Cl-adsorbed bcc Mo(211), 1 Cl atom per simulation cell, cell cross-section parallel to the surface: 146 Å²; r²SCAN; d_Mo-Cl (mean, added atom–substrate bonds): 2.47 angstrom